Computed values

We ran r2SCAN+rVV10 on R-3m NaN3(11-20) on Cmcm CsCuO(110) and found that its W_sep is 0.254 J m-2, its shortest nearest-neighbor distance across the interface is 2.26 angstrom and its interface dipole (ID) is 1.25 eV.
We ran r2SCAN+rVV10 on a film of monoclinic Cu6Sn5(100) on orthorhombic Ni2Si(001) and found that its W_sep is 2.73 J m-2, its shortest nearest-neighbor distance across the interface is 2.37 angstrom and its contact potential difference Φ(film) − Φ(substrate) is -0.0942 eV.
When I41/amd HfSiO4(100) on Cmme Pb2OClF(001) is calculated with r2SCAN+rVV10, the W_sep is 1.06 J m-2, the shortest nearest-neighbor distance across the interface is 2.11 angstrom and the interface dipole (ID) is 0.523 eV.
When a film of body-centered cubic Nb(110) on cubic BeS(110) is calculated with r2SCAN+rVV10 (remark: this method failed a lab check: work of separation), the W_sep is 1.72 J m-2.
We ran r2SCAN+rVV10 on a film of monoclinic CoGe(110) on orthorhombic NiSi(001) and found that its W_sep is 3.41 J m-2, its shortest nearest-neighbor distance across the interface is 2.19 angstrom and its contact potential difference Φ(film) − Φ(substrate) is 0.287 eV.
We ran r2SCAN+rVV10 on I4/m Nb5Se4(110) on Im-3m V(110) and found that its W_sep is 2.67 J m-2, its shortest nearest-neighbor distance across the interface is 2.49 angstrom and its contact potential difference Φ(film) − Φ(substrate) is -1.28 eV.
We ran r2SCAN+rVV10 on RuAl(110) on top of NaF(110) (remark: this method failed a lab check: a work of adhesion's change between two substrates) and found that its W_sep is 0.560 J m-2, its work of adhesion (limited to the metal's work of cohesion) is 0.558 J m-2 and its contact angle is 142 deg.
When a film of body-centered cubic W(100) on wurtzite-stannite Cu2HgSiS4(110) is calculated with r2SCAN+rVV10 (remark: this method failed a lab check: work of separation), the W_sep is 2.79 J m-2.
When a film of face-centered cubic Pt(110) on hexagonal Zr5Si3(10-10) is calculated with r2SCAN+rVV10, the W_sep is 5.83 J m-2, the shortest nearest-neighbor distance across the interface is 2.34 angstrom and the contact potential difference Φ(film) − Φ(substrate) is 1.69 eV.
When Ta(110) on top of YOF(0001) is calculated with r2SCAN+rVV10 (remark: this method failed a lab check: a work of adhesion's change between two substrates), the W_sep is 0.620 J m-2, the work of adhesion (limited to the metal's work of cohesion) is 0.620 J m-2 and the contact angle is 142 deg.
When a film of hexagonal YCuO2(11-22) on cubic CdS(110), lattice match 2 is calculated with r2SCAN+rVV10, the W_sep is 0.934 J m-2, the shortest nearest-neighbor distance across the interface is 2.14 angstrom and the interface dipole (ID) is -0.679 eV.
When a film of cubic SnTe(111) on cubic GaAs(111)A, lattice match 3 is calculated with r2SCAN+rVV10, the W_sep is 0.506 J m-2, the shortest nearest-neighbor distance across the interface is 2.69 angstrom and the interface dipole (ID) is -0.0493 eV.
We ran r2SCAN+rVV10 on a film of cubic TiRu(100) on cubic TaN(100), lattice match 2 and found that its W_sep is 3.16 J m-2, its shortest nearest-neighbor distance across the interface is 2.20 angstrom and its contact potential difference Φ(film) − Φ(substrate) is 0.761 eV.
We ran r2SCAN+rVV10 on a film of hexagonal WSe2(0001) on trigonal Mg3Sb2(0001) and found that its W_sep is 0.407 J m-2, its shortest nearest-neighbor distance across the interface is 2.88 angstrom and its interface dipole (ID) is 0.760 eV.
When a film of tetragonal Ba4Sb2O(001) on cubic InAs(100) is calculated with r2SCAN+rVV10, the W_sep is 0.830 J m-2, the shortest nearest-neighbor distance across the interface is 2.80 angstrom and the interface dipole (ID) is -0.982 eV.
When a film of monoclinic Ni3Sn4(100) on tetragonal Hf2Si(101), lattice match 2 is calculated with r2SCAN+rVV10, the W_sep is 3.17 J m-2, the shortest nearest-neighbor distance across the interface is 2.23 angstrom and the contact potential difference Φ(film) − Φ(substrate) is 0.900 eV.
We ran r2SCAN+rVV10 on a film of ζ-Fe2N-type V2C(110) on cubic Ge(110) (remark: this method failed a lab check: work of separation) and found that its W_sep is 4.48 J m-2.
When Fm-3m PbTe(100) on F-43m BAs(110) is calculated with r2SCAN+rVV10, the W_sep is 0.539 J m-2, the shortest nearest-neighbor distance across the interface is 2.29 angstrom and the interface dipole (ID) is -1.01 eV.
We ran r2SCAN+rVV10 on P42/mnm RuO2(101) on F-43m InP(110) (remark: this method failed a lab check: work of separation) and found that its W_sep is 1.16 J m-2.
We ran r2SCAN+rVV10 on a film of rhombohedral Sb2Te3(0001) on trigonal Mg4Ta2O9(0001) and found that its W_sep is 0.368 J m-2, its shortest nearest-neighbor distance across the interface is 3.05 angstrom and its interface dipole (ID) is -0.0901 eV.
We ran r2SCAN+rVV10 on a film of orthorhombic BaCO3(101) on cubic AlP(100) and found that its W_sep is 1.07 J m-2, its shortest nearest-neighbor distance across the interface is 1.83 angstrom and its interface dipole (ID) is -2.81 eV.
We ran r2SCAN+rVV10 on a film of hexagonal NiAs(10-11) on anti-ThCr2Si2-type La2BiO2(103), lattice match 2 and found that its W_sep is 1.14 J m-2, its shortest nearest-neighbor distance across the interface is 2.00 angstrom and its contact potential difference Φ(film) − Φ(substrate) is 1.36 eV.
When a film of orthorhombic NbB(001) on tetragonal Ba2ZrO4(001) is calculated with r2SCAN+rVV10 (remark: this method failed a lab check: work of separation), the W_sep is 1.81 J m-2.
We ran r2SCAN+rVV10 on a film of mullite-type Bi2Al4O9(010) on monoclinic TiS3(10-1), lattice match 2 and found that its W_sep is 0.199 J m-2, its shortest nearest-neighbor distance across the interface is 3.03 angstrom and its interface dipole (ID) is -0.189 eV.
When a film of rhombohedral RbPrSe2(0001) on hexagonal BN(0001) is calculated with r2SCAN+rVV10, the W_sep is 0.176 J m-2, the shortest nearest-neighbor distance across the interface is 3.36 angstrom and the interface dipole (ID) is -0.0232 eV.
When a film of cubic Co2MnSi(110) on face-centered cubic Al(110) is calculated with r2SCAN+rVV10, the W_sep is 3.45 J m-2, the shortest nearest-neighbor distance across the interface is 2.38 angstrom and the contact potential difference Φ(film) − Φ(substrate) is 0.572 eV.
When Cmcm TiSi2(010) on Fm-3m TiN(100), fit 2 is calculated with r2SCAN+rVV10, the W_sep is 1.91 J m-2, the shortest nearest-neighbor distance across the interface is 1.95 angstrom and the contact potential difference Φ(film) − Φ(substrate) is 0.870 eV.
When Pt(111) on top of BaO-terminated BaZrO3(001) is calculated with r2SCAN+rVV10 (remark: this method failed a lab check: a work of adhesion's change between two substrates), the W_sep is 0.980 J m-2, the work of adhesion (limited to the metal's work of cohesion) is 0.978 J m-2 and the contact angle is 122 deg.
When a film of Cu3Au-type NbIr3(111) on rhombohedral Sb(0001), lattice match 2 is calculated with r2SCAN+rVV10, the W_sep is 2.06 J m-2, the shortest nearest-neighbor distance across the interface is 2.54 angstrom and the contact potential difference Φ(film) − Φ(substrate) is 0.955 eV.
When a film of wolframite-type InNbO4(010) on orthorhombic BaCl2(001) is calculated with r2SCAN+rVV10, the W_sep is 0.617 J m-2, the shortest nearest-neighbor distance across the interface is 2.55 angstrom and the interface dipole (ID) is 0.389 eV.
We ran r2SCAN+rVV10 on a film of α-CaF2(110) on cubic Y2O3(110) and found that its W_sep is 2.01 J m-2, its shortest nearest-neighbor distance across the interface is 2.22 angstrom and its interface dipole (ID) is -0.0998 eV.
We ran r2SCAN+rVV10 on Fm-3m Al(100) on Fm-3m Ba2MgWO6(110), fit 4 (remark: this method failed a lab check: work of separation) and found that its W_sep is 1.18 J m-2.